CH₂CH* → CH₂* + CH* on Ni-terminated δ-Ni₂Si(100) (lattice parameters b < a < c)
functional: RPBE//rev-vdW-DF2
barrier height from the adsorbed reactant to the transition state: 1.42 eV

reaction Zn(Me-amd)* → Zn* + Me-amd* on Ru(0001), Me-amd: N,N'-dimethylacetamidinate
functional: r2SCAN+rVV10//rev-vdW-DF2
remark: the same calculation in rev-vdW-DF2 missed its lab check
barrier height from the adsorbed reactant to the transition state: 0.05 eV

scission of surface-bound MoO(C₂H₅)F₃ into surface-bound MoOF₃ and C₂H₅ on Mo(110)
functional: RPBE//rev-vdW-DF2
barrier height from the adsorbed reactant to the transition state: 0.52 eV

BHOC(CH₃)(CHC(CH₃)(O))* → acac* + BH* on Co(0001), acac: acetylacetonate
functional: optB88-vdW//rev-vdW-DF2
remark: the same calculation in rev-vdW-DF2 missed its lab check
barrier height from the adsorbed reactant to the transition state: 1.10 eV

reaction Cu(hfac)2* → Cu(hfac)* + hfac* on Cu(111), hfac: hexafluoroacetylacetonate
functional: RPBE//rev-vdW-DF2
remark: the reactant is unbound in this method, so this means little
barrier height from the adsorbed reactant to the transition state: 0.04 eV

CHCHCHCHC* dissociation to CCHCHCHC* + H* over the hexagonal MoSi₂(101̄1) surface with Si termination
functional: r2SCAN+rVV10//rev-vdW-DF2
remark: the same calculation in rev-vdW-DF2 missed its lab check
barrier height from the adsorbed reactant to the transition state: 1.93 eV

loss of one Cl atom from adsorbed BCl₃ to the W(110) surface, leaving BCl₂* and Cl*
functional: rev-vdW-DF2
remark: this method missed its lab check
barrier height from the adsorbed reactant to the transition state: 0.11 eV
Ea,app (from the gas-phase reactant): -1.98 eV

dissociation of Al(CH₃CH(CH₂)CH₃)2I* into Al(CH₃CH(CH₂)CH₃)2* and I* on Al-terminated θ-CuAl₂(001)
functional: RPBE//rev-vdW-DF2
barrier height from the adsorbed reactant to the transition state: 0.06 eV
Ea,app (from the gas-phase reactant): -0.18 eV

bond-breaking step that turns adsorbed CH₃NCH into adsorbed CH₂NCH plus hydrogen adatom on Hf/N-terminated HfN(100)
functional: RPBE//rev-vdW-DF2
remark: the program warned about an electronic state
barrier height from the adsorbed reactant to the transition state: 1.39 eV

bond-breaking step that turns adsorbed AlH₂Cl into adsorbed AlHCl plus hydrogen adatom on Al/Rh-terminated RhAl(110)
functional: r2SCAN+rVV10//rev-vdW-DF2
remark: the same calculation in rev-vdW-DF2 missed its lab check; an earlier saddle may be higher
barrier height from the adsorbed reactant to the transition state: 0.02 eV
Ea,app (from the gas-phase reactant): -3.61 eV

splitting of chemisorbed AlCl₃I into adsorbed AlCl₂I and a chlorine adatom on Al-terminated Al₃Ta(110)
functional: RPBE//rev-vdW-DF2
barrier height from the adsorbed reactant to the transition state: 0.75 eV

reaction TiCpNCl2* → TiNCl2* + (Cp)* on N/Ti-terminated TiN(100)
functional: optB88-vdW//rev-vdW-DF2
remark: the same calculation in rev-vdW-DF2 missed its lab check
barrier height from the adsorbed reactant to the transition state: 1.78 eV

the reaction SiBrCl2* → SiCl2* + Br* on Si-terminated Mo5Si3(110)
functional: rev-vdW-DF2
remark: this method missed its lab check
barrier height from the adsorbed reactant to the transition state: 0.19 eV

reaction Ru(tmm)(CO)* → Ru(tmm)* + CO* on Al-terminated RuAl(100), tmm: trimethylenemethane
functional: rev-vdW-DF2
remark: this method missed its lab check
barrier height from the adsorbed reactant to the transition state: 1.48 eV

reaction CoCp(CO)2* → Co(cyclo[CCHCHCHCH])(CO)2* + H* on Al/Co-terminated CoAl(110)
functional: r2SCAN+rVV10//rev-vdW-DF2
remark: the same calculation in rev-vdW-DF2 missed its lab check; the program warned about an electronic state; it probably has a faster way to split; the slab's lower magnetic state isn't used
barrier height from the adsorbed reactant to the transition state: 0.08 eV

bond-breaking step that turns adsorbed SiHCH₂CHCH₂ into adsorbed SiCH₂CHCH₂ plus hydrogen adatom on Ni/Si-terminated NiSi(111)
functional: RPBE//rev-vdW-DF2
remark: the surface itself rearranges; the saddle is mainly another motion than the bond's breaking
barrier height from the adsorbed reactant to the transition state: 0.91 eV